Q: What does r2SCAN meta-GGA give for Y4AuSe2S (space group P2/m)?
A: The single-crystal elastic constant C11 is 121 GPa, the single-crystal elastic constant C12 is 42.7 GPa, the single-crystal elastic constant C13 is 57.0 GPa, the single-crystal elastic constant C22 is 132 GPa, the single-crystal elastic constant C23 is 62.0 GPa and the single-crystal elastic constant C33 is 110 GPa.

Q: What does r²SCAN+rVV10 give for VSbS4 (space group C2/m, monoclinic)?
A: The S 3p-band center vs. VBM (occupied states) is -2.66 eV.

Task: estimate the r²SCAN+rVV10 result for C9H10EuNO12 (space group P-1).
Answer: H–O nearest-neighbor distance 0.98 Å, H–C nearest-neighbor distance 1.09 Å, C–O nearest-neighbor distance 1.23 Å, N–C nearest-neighbor distance 1.33 Å, nearest-neighbour spacing d(C–C) 1.39 Å and Eu–O nearest-neighbor distance 2.36 Å

Q: What does HSE06 hybrid DFT give for La5BiSb4 (space group Immm)?
A: The computed E_gap is 0.00 eV.

Q: What does r2SCAN meta-GGA give for Hf5Pd9P7 (space group Amm2)?
A: The elastic shear modulus is 54.1 GPa, the Young's modulus of elasticity is 146 GPa, the negative ratio of transverse to axial strain is 0.35, the density ρ is 10.5 g/cc, the B is 160 GPa and the A_U is 0.32.

Q: What does r2SCAN meta-GGA give for C40 niobium disilicide (space group P6222, hexagonal)?
A: The mean Bader atomic volume of niobium is 13.7 Å3 and the mean Bader atomic volume of silicon is 15.0 Å3.

Q: What does r2SCAN meta-GGA give for the 193Ir Mössbauer spectrum of La2Ru2Ir3B4 (space group Fmmm, orthorhombic)?
A: The mean isomer shift δ with respect to metallic iridium is 0.81 mm/s.

Task: estimate the r2SCAN meta-GGA result for BaRhZn (space group P4/nmm, tetragonal).
Answer: V_zz at the Zn nucleus 5.75 ×10²¹ V/m², quadrupole asymmetry parameter for zinc 0.00, magnitude of the Zn quadrupole coupling constant 16.9 MHz and highest ν_NQR(Zn) 5.08 MHz